Computed values

DFT (r2SCAN) gives ZrCuSi (I4/mmm, tetragonal) a net magnetization of 0.0 μB per atom.
DFT (r2SCAN) gives ThAgAsO (P4/nmm) an electron effective mass of 0.23 m_0.
r2SCAN+rVV10 gives TaNI (Pmmn, orthorhombic) a V/N of 22 Å³ per atom.
DFT (r2SCAN) gives ZrTiGe (I4/mmm) a crystallographic density D$_x$ of 6.41 g/cm³, a cohesive energy (E$_{coh}$) of 5.58 eV per atom and a total density of states (TDOS) at E$_F$ of 0.45 per eV per atom.
r2SCAN, of the electrons alone, at long wavelengths predicts that TlLaSnCl$_6$ (P3, trigonal) has a birefringence of 0.057 and a refractive index (RI) of 2.089.
hybrid DFT (HSE06) gives BiNbO4 (P2/c) an E$_f$ of -2.1 eV per atom.
DFT (r2SCAN) gives LuHgIn$_2$ (P4/mmm, tetragonal) a V/N of 23 Å³ per atom.
DD-r2SCANH with spin-orbit coupling gives LiAlSnS4 (I-4) a DD-r²SCANH direct–fundamental gap difference E$_g$,dir − E$_g$ of 0.05 eV.
DFT (r2SCAN) gives RbPt4Si3 (P4/mmm) an electrical resistivity of a square nanowire 8 nm wide at room temperature (r2SCAN) of 30.0 μΩ·cm.
DFT (r2SCAN) gives PrPdP (P63/mmc) (remark: 4f levels left out) a calculated band-gap energy of 0.0 eV.
r2SCAN, averaged at 300 K gives Sr$_2$ZnP$_2$ (Pmmn, orthorhombic) a ⟨m$_h$*⟩ of 0.39 m_0.
hybrid DFT (HSE06) gives Sr2Cu2CoO2Se2 (I4/mmm) a calculated smallest direct band-gap energy E$_g$,dir of 2.22 eV.
DFT (r2SCAN) gives ZrMoTc2 (Fm-3m) a hyperbolic window width ΔE of 0.00 eV, a metric chroma (C*) of 2, a CIELAB L* of 85, an a* (+ red, − green) of 2, a CIE 1976 colour parameter b* of 1 and a minimum plasma frequency over polarization directions of 4.10 eV.
PBEsol, harmonic gives BaB2Se4 (I4/m) (element: Ba) a wavenumber of the softest Γ-point optical mode from DFT-PBEsol (negative when imaginary) of -54 cm-1, a GGA-PBEsol frequency of the top Gamma-point phonon excluding the LO shift of 689 cm-1, a lowest phonon frequency at cell-doubling q-points (PBEsol, negative if imaginary) of -47 cm-1, a most negative phonon frequency (PBEsol, 0 if no imaginary modes) of -54 cm-1 and an ω$_{max}$ (PBEsol phonons) of 701 cm-1.
r2SCAN+rVV10 gives Sb8Te3 (R-3m) an E$_f$ of -0.1 eV per atom.
DFT (r2SCAN) gives KBS$_2$O$_8$ (P4/ncc, tetragonal) a net magnetization of 0.0 μB per atom.
hybrid DFT (HSE06) gives RaGe$_2$Br$_6$ (R32, rhombohedral) a calculated band-gap energy of 1.4 eV.
r2SCAN+rVV10 gives ZnC$_8$ (P$\bar{3}$m1, trigonal) an E$_f$ of 0.0 eV per atom.
a learned potential, harmonic, on a structure that the potential relaxed and DFT didn't predicts that Ir$_2$Al$_2$Ge (P$\bar{3}$m1, trigonal) (element: Ge) has a frequency of the softest zone-centre optic mode with a machine-learning interatomic potential (negative when imaginary) of 117 cm-1, a highest Γ-point phonon frequency without LO-TO splitting (machine-learning potential) of 366 cm-1, a MLIP-predicted frequency of the softest cell-doubling mode (negative for an unstable mode) of 61 cm-1, a frequency of the most unstable phonon mode with a machine-learned interatomic potential (negative, or 0 if all modes are stable) of 0 cm-1, a maximum phonon frequency (machine-learning potential) of 386 cm-1 and an average phonon frequency from a machine-learning interatomic potential of 197 cm-1.
DFT (r2SCAN) predicts that CsLi$_2$(OH)$_3$ (P2$_1$/m, monoclinic) has a clamped-ion dielectric permittivity ε(∞) of 2.55, a frequency of the softest optical mode at the Brillouin-zone center of 55 cm-1 and a wavenumber of the highest vibrational mode at the Brillouin zone center with TO–LO splitting of 3822 cm-1.
DFT (r2SCAN) predicts that SrPt$_2$Ag$_3$ (P6/mmm, hexagonal) has a calculated band-gap energy of 0.0 eV.
r2SCAN+rVV10 predicts that demicheleite-(Br) (BiSBr) has a net magnetization of 0.0 μB per atom.
DFT (r2SCAN) gives ZrCu (Pm-3m) a crystallographic density D$_x$ of 7.40 g/cm³, an energy above the lowest-energy combination of other phases of 46 meV per atom, a cohesive energy (E$_{coh}$) of 4.91 eV per atom and a total density of states (TDOS) at E$_F$ of 0.52 per eV per atom. Measurements on ZrCu (amorphous) find a density of 7.3 g/cm³.
DFT (PBEsol) predicts that Rh2IrPt4Cu2 (I4mm) (remark: the magnetic order is undecided) has a largest atom-resolved magnetic moment of 0.38 μB, a volume magnetization μ$_{0M}$ of 0.00 T, a spin polarization ratio at the Fermi energy (absolute value) of 0.0 % and an energetic preference for ferromagnetism over the lowest-lying alternative ordering of -1 meV per magnetic atom.